First-principles data

We ran HLE17 on Ba1 Cd2 O3 (Immm, #71) (remark: doubtful) and found that its orientationally averaged effective hole mass (harmonic average) is 1.069 mₑ.

When As2 Mg1 O6 (P-31m, #162) is calculated with TPSS (remark: doubtful), the orientationally averaged effective hole mass (harmonic average) is 3.299 mₑ.

We ran DFT-r2SCAN on NaMgIrH6 (F-43m) and found that its orientationally averaged effective hole mass (harmonic average) is 1.189 mₑ.

When CsAgZnTe2 (I-4m2) is calculated with DFT-r2SCAN, the orientationally averaged effective hole mass (harmonic average) is 0.454 mₑ.

When Ag1 Cl6 Ti1 (P-1, #2) is calculated with DFT-HSE06 (remark: doubtful: it relaxed to a cell whose proportions differ from the given one's by over 8%), the orientationally averaged effective hole mass (harmonic average) is 2.070 mₑ and the largest local spin magnetic moment μ<sub>spin</sub> is 0.369 Bohr magnetons.

We ran DFT-PBEsol on Pb3 S1 Te3 Zn1 (Amm2, #38) (remark: doubtful) and found that its orientationally averaged effective hole mass (harmonic average) is 0.264 mₑ.

We ran MGGAC on H2InBr5 (P1) and found that its orientationally averaged effective hole mass (harmonic average) is 1.595 mₑ.

When Br1 Cl2 Na1 (R-3m, #166) is calculated with vdW-DF-cx, the orientationally averaged effective hole mass (harmonic average) is 1.525 mₑ.

We ran MS2 on Al1 In1 S1 Si1 (Cc, #9) (remark: doubtful) and found that its orientationally averaged effective hole mass (harmonic average) is 0.697 mₑ.

We ran DFT-r2SCAN on MgZnSn2O6 (Imm2) (remark: doubtful) and found that its orientationally averaged effective hole mass (harmonic average) is 1.353 mₑ.

When Ba1 Ca4 Te5 (C2/m, #12) is calculated with TM, the orientationally averaged effective hole mass (harmonic average) is 0.351 mₑ.

When CsHg2GaSe4 (I222) is calculated with SCAN+rVV10 (remark: doubtful), the orientationally averaged effective hole mass (harmonic average) is 1.353 mₑ.

When Ga2Al2As3Sb (Amm2) is calculated with DFT-r2SCAN, the orientationally averaged effective hole mass (harmonic average) is 0.173 mₑ.

We ran mBEEF on K1 Sc1 Te2 (R3m, #160) and found that its orientationally averaged effective hole mass (harmonic average) is 0.404 mₑ.

When NaC2O2 (C2/m) is calculated with DFT-r2SCAN, the orientationally averaged effective hole mass (harmonic average) is 2.861 mₑ.

We ran DFT-PBEsol on gallium(III) arsenate (I-4, #82) (remark: doubtful) and found that its orientationally averaged effective hole mass (harmonic average) is 3.530 mₑ and its VRH Poisson's ratio is 0.253.

When Cd1 F6 Tl2 Zn1 (P4/mmm, #123) is calculated with r2SCAN+SOC (remark: doubtful), the orientationally averaged effective hole mass (harmonic average) is 0.916 mₑ.

We ran DFT-PBEsol on Bi1 In2 La1 O6 (Imm2, #44) (remark: doubtful) and found that its orientationally averaged effective hole mass (harmonic average) is 3.229 mₑ.

When Ag2 Bi2 Na3 Rb1 (Pm, #6) is calculated with DFT-r2SCAN (remark: doubtful), the orientationally averaged effective hole mass (harmonic average) is 0.526 mₑ.

We ran optB88-vdW on Ag1 Cd1 La1 P2 (P3m1, #156) and found that its orientationally averaged effective hole mass (harmonic average) is 0.195 mₑ.

When Mg2 P2 Sr1 (I4/mmm, #139) is calculated with DFT-PBEsol, the orientationally averaged effective hole mass (harmonic average) is 0.452 mₑ, the isotropic shear modulus μ (Hill approximation) is 14.55 GPa, the polycrystalline Young's modulus (Hill) is 39.69 GPa, the C11 is 119.7 GPa and the C12 is 13.89 GPa.

We ran r2SCAN+rVV10 on CaBi2S4 (R-3m) and found that its orientationally averaged effective hole mass (harmonic average) is 0.887 mₑ.

We ran r2SCAN+D3(BJ) on H1 I1 Te1 Ti1 (R3m, #160) and found that its orientationally averaged effective hole mass (harmonic average) is 0.841 mₑ.

We ran DFT-r2SCAN on In1 Mg1 N1 O1 (Pmc2<sub>1</sub>, #26) (remark: doubtful) and found that its orientationally averaged effective hole mass (harmonic average) is 1.547 mₑ.

When GaAlS3 (Cc) is calculated with r2SCAN+D3(BJ)-ATM, the orientationally averaged effective hole mass (harmonic average) is 1.353 mₑ.

When C4 Si3 Ti1 (R3m, #160) is calculated with GFN1-xTB (tight binding), the orientationally averaged effective hole mass (harmonic average) is 1.169 mₑ.

We ran DFT-PBEsol on KNaPH (P3m1) and found that its orientationally averaged effective hole mass (harmonic average) is 1.020 mₑ, its isotropic shear modulus μ (Hill approximation) is 9.51 GPa, its polycrystalline Young's modulus (Hill) is 24.36 GPa, its C11 is 46.47 GPa and its C12 is 19.00 GPa.

We ran mBEEF on K5RbAu4BrCl (Imm2) and found that its orientationally averaged effective hole mass (harmonic average) is 0.332 mₑ and its alloy formation enthalpy from the I4/mmm parent compounds Rb<sub>6</sub>Au<sub>4</sub>BrCl and K<sub>6</sub>Au<sub>4</sub>BrCl is 1.947 meV atom⁻¹.

We ran DFT-r2SCAN on BaMg7O8 (P-6m2) and found that its orientationally averaged effective hole mass (harmonic average) is 1.317 mₑ.

When MgAs2 (I4122) is calculated with rSCAN, the orientationally averaged effective hole mass (harmonic average) is 0.318 mₑ.

When Br2 I1 K1 (R-3m, #166) is calculated with MS1, the orientationally averaged effective hole mass (harmonic average) is 1.574 mₑ.

We ran DFT-r2SCAN on SrCaPb2TeSe3 (Pm) and found that its orientationally averaged effective hole mass (harmonic average) is 0.340 mₑ and its highest Γ-point phonon frequency of the simulation cell is 186.2 cm-1.